First-principles data

At the optB88-vdW on rev-vdW-DF2 geometries level, an ordered monolayer of the phosphonic acid C8H19O3P (R-PO(OH)2 → RPO3* + H2, R = octyl) on pristine (111) facet of Pt (remark: this kind of calculation missed its lab check) shows a grafting density σ with minimum energy per molecule (σ = 3.75, 4.28 or 5) of 4.28 molecules/nm². At the BEEF-vdW on rev-vdW-DF2 geometries level, an ordered monolayer of the carboxylic acid C12H25NO2 (R-COOH → RCOO* + H*, R = 11-aminoundecyl, H* on a surface anion) on adsorbate-free rutile-type SnO2(110) (remark: this kind of calculation missed its lab check; sensitive to the slab's thickness; at one density or more, not every molecule is bonded to the surface; at one density or more, protons moved, so the layer isn't quite the equation's product) shows a grafting density σ with minimum energy per molecule (σ = 2.33, 3.11 or 4.66) of 2.33 molecules/nm². At the BEEF-vdW on rev-vdW-DF2 geometries level, an ordered monolayer of the phosphonic acid C11H23O3P (R-PO(OH)2 → RPO3H* + ½ H2, R = undec-10-enyl) on bare Al(111) (remark: this kind of calculation missed its lab check) shows a grafting density σ with minimum energy per molecule (σ = 3.63, 4.15 or 4.84) of 3.63 molecules/nm². At the r2SCAN+rVV10 on rev-vdW-DF2 geometries level, an ordered monolayer of the phosphonic acid C11H25O3P (R-PO(OH)2 → RPO3H* + ½ H2, R = undecyl) on bare Ni(111) (remark: this kind of calculation missed its lab check) shows a grafting density σ with minimum energy per molecule (σ = 3.21, 3.85 or 4.81) of 4.81 molecules/nm². According to optB88-vdW on rev-vdW-DF2 geometries, an ordered monolayer of the silanetriol C11H26O3Si (O-H* + R-Si(OH)3 → O-Si(OH)2R* + H2O, R = undecyl) on 4H-SiC(0001), with one OH on each top Si atom (remark: this kind of calculation missed its lab check; on the hexagonally stacked one of this polytype's two terraces; the silanes aren't cross-linked) has a grafting density σ with minimum energy per molecule (σ = 3.49, 4.07 or 4.88) of 4.07 molecules/nm². At the optB88-vdW on rev-vdW-DF2 geometries level, an ordered monolayer of the carboxylic acid C7H6O2 (R-COOH → RCOO* + ½ H2, R = phenyl) on pristine (111) facet of Au (remark: this kind of calculation missed its lab check; without the herringbone reconstruction) shows a grafting density σ with minimum energy per molecule (σ = 3.43, 3.92 or 4.58) of 4.58 molecules/nm². At the BEEF-vdW on rev-vdW-DF2 geometries level, an ordered monolayer of the thiol C12H26S (R-SH → RS* + ½ H2, R = dodecyl) on unfunctionalized RuAl(110) (remark: this kind of calculation missed its lab check; r2SCAN+rVV10's magnetism here may be an artefact) shows a grafting density σ with minimum energy per molecule (σ = 3.19, 3.99 or 5.32) of 3.99 molecules/nm². At the BEEF-vdW on rev-vdW-DF2 geometries level, an ordered monolayer of the phosphonic acid C2H7O3P (R-PO(OH)2 → RPO3H* + ½ H2, R = ethyl) on bare NiAl(110) (remark: this kind of calculation missed its lab check) shows a packing density with the lower energy per molecule (3.46 vs. 4.33) of 4.33 molecules/nm². According to BEEF-vdW on rev-vdW-DF2 geometries, an ordered monolayer of the sulfonic acid C10H5F17O3S (R-SO3H → RSO3* + ½ H2, R = 1H,1H,2H,2H-perfluorodecyl) on pristine (0001) facet of Ru (remark: this kind of calculation missed its lab check) has a grafting density σ with minimum energy per molecule (σ = 2.27, 2.65 or 3.17) of 3.17 molecules/nm². At the BEEF-vdW on rev-vdW-DF2 geometries level, an ordered monolayer of the alcohol C12H26O (R-OH → RO* + ½ H2, R = dodecyl) on bare Ir(111) (remark: this kind of calculation missed its lab check) shows a grafting density σ with minimum energy per molecule (σ = 3.93, 4.49 or 5.24) of 5.24 molecules/nm². According to r2SCAN+rVV10 on rev-vdW-DF2 geometries, an ordered monolayer of the amine C12H27N (R-NH2 → RNH2*, R = dodecyl) on pristine (111) facet of Ag (remark: this kind of calculation missed its lab check; at one density or more, not every molecule is bonded to the surface) has a grafting density σ with minimum energy per molecule (σ = 3.97, 4.63 or 5.56) of 5.56 molecules/nm². At the rev-vdW-DF2 level, an ordered monolayer of the amine C18H39N (R-NH2 → RNH2*, R = octadecyl) on clean β-Ga2O3(010) (remark: this kind of calculation missed its lab check; at one density or more, includes a rearrangement of the surface) shows a grafting density σ with minimum energy per molecule (σ = 1.46, 2.91 or 4.37) of 1.46 molecules/nm².